First-principles data

When Bi4PdO5(SO4)2 [P-4] is calculated with DFT (r2SCAN), the ΔEf is -1.22 eV atom⁻¹. When NbBO4 [I41/amd, No. 141] is calculated with r2SCANh, the ΔEf is -2.82 eV atom⁻¹. We ran DFT (r2SCAN) on RhCdSn [Amm2, No. 38] and found that its ΔEf is -0.27 eV atom⁻¹. When LaBiSc2O6 [Pmc21, No. 26] is calculated with hybrid DFT (HSE06), the ΔEf is -3.02 eV atom⁻¹. When Co2FeTl [Cmcm] is calculated with DFT (r2SCAN), the ΔEf is 0.31 eV atom⁻¹. We ran DFT (r2SCAN) on Er3Sb5O12 [I-43m, No. 217] and found that its ΔEf is -2.44 eV atom⁻¹. We ran r2SCAN+U on Mn5Sc3Ti4O16 [P1] and found that its ΔEf is -2.98 eV atom⁻¹. When CsFeTe2 [I4/mcm, No. 140] is calculated with r2SCAN+rVV10, the ΔEf is -0.58 eV atom⁻¹. When Y5TaN6 [C2/c, No. 15] is calculated with DFT (r2SCAN), the ΔEf is -1.83 eV atom⁻¹. When Li2SrCa3Mg4Al2N8 [C2/m, No. 12] is calculated with DFT (r2SCAN), the ΔEf is -1.04 eV atom⁻¹. We ran DFT (r2SCAN) on Ag4GaTa3O12 [R-3, No. 148] and found that its ΔEf is -1.90 eV atom⁻¹. When Co3Pd [P63/mmc, No. 194] is calculated with DFT (r2SCAN), the ΔEf is 0.01 eV atom⁻¹. When CaY4Pt3 [I4/mcm] is calculated with DFT (r2SCAN), the ΔEf is -1.02 eV atom⁻¹. When Pd4B [P4122, No. 91] is calculated with DFT (r2SCAN), the ΔEf is -0.24 eV atom⁻¹. We ran DFT (r2SCAN) on Ca12CuMg5Ir6O36 [P-1] and found that its ΔEf is -2.25 eV atom⁻¹. When BaSr3Ti2Ge2O12 [P4/mmm] is calculated with DFT (r2SCAN), the ΔEf is -2.93 eV atom⁻¹.